According to DFT-HSE06, As on Si's site next to interstitial O in α-quartz SiO2 (P3221) (charge 0, spin 1/2, about C1 symmetry, nucleus: Si with 4 O at 1.61 to 1.62 Å, 3.02 Å from the atom with the most spin) (remark: the isotropic part lacks core polarization) has an isotropic ²⁹Si hyperfine coupling a of 0.06 MHz and an axial ²⁹Si hyperfine coupling b (A∥ = a + 2b) of -0.46 MHz. According to DFT-HSE06, wurtzite GaN with 8.33% Zn and 4.17% Ta on the cation sublattice (zero external stress, random alloy modelled by one Ga42Zn4Ta2N48 SQS, no domain walls) (remark: not checked against measurements) has a piezoelectric constant e33 of 0.83 C/m², a piezoelectric constant e31 of -0.39 C/m², a piezoelectric constant e15 of -0.27 C/m² and a piezoelectric constant e31,f of a clamped film of -0.62 C/m².